r²SCAN gives Y2Pt3Al5 (Cmc21, no. 36) an Y 4d partial density of states at the Fermi level per eV per Y atom of 0.67, a Pt 5d partial density of states at the Fermi level per eV per Pt atom of 0.18 and an Al 3p partial density of states at the Fermi level per eV per Al atom of 0.35. r²SCAN gives Hf4ZnP (I422, no. 97) an average Hf Bader charge of 0.77 e, an average Zn Bader charge of -1.25 e and an average P Bader charge of -1.83 e. r²SCAN gives Rb2K(CO3)2 (C2/m, no. 12) an abs(C_Q) for K of 2.17 MHz, a max. NQR freq. (K) of 1.14 MHz, a carbon electric field gradient (V_zz) of 3.03 ×10²¹ V/m² and an asymmetry parameter of the electric field gradient at C of 0.03. r²SCAN+rVV10 predicts that C14H14N2Na2O5 (Pc, no. 7) has a mean Bader atomic volume of sodium of 8.3 Å³, a mean Bader atomic volume of carbon of 9.8 Å³, a mean Bader atomic volume of oxygen of 15.9 Å³, a mean Bader atomic volume of nitrogen of 14.8 Å³ and a mean Bader atomic volume of hydrogen of 4.9 Å³. r²SCAN predicts that CeNi4Al (Cmmm, no. 65) has a magnetization of 0.049 T and a P(E_F) of 39 %. r²SCAN gives Ba3YAl8 (R3m, no. 160) a Ba 5d partial density of states at the Fermi level per eV per Ba atom of 0.42, an Y 4d partial density of states at the Fermi level per eV per Y atom of 0.65 and an Al 3p partial density of states at the Fermi level per eV per Al atom of 0.28. r²SCAN gives Mg2FeRh5B2 (P4/mbm) a d ln μ/d ln V of the magnetic moment μ of 0.46 and a hydrostatic bulk modulus of 198 GPa. r²SCAN+U gives CuPd2PtO6 (Cmmm) an average Cu Bader charge of 1.22 e, an average Pd Bader charge of 1.45 e, an average Pt Bader charge of 1.14 e and an average O Bader charge of -0.88 e. r²SCAN+rVV10 gives C13H13F3N2O4S (P-1, no. 2) a volume per atom of 9.6 Å³/atom. r²SCAN predicts that ordered K0.5Na0.5O3 (P-1, no. 2) has a volume per atom of 14.4 Å³/atom. r²SCAN predicts that La6Mg5Zn (Cmmm, no. 65) has a volume per atom of 30.6 Å³/atom. r²SCAN gives Zr2CuAs (P21/m, no. 11) a ρλ along the worst axis of 32.8 ×10⁻¹⁶ Ω m².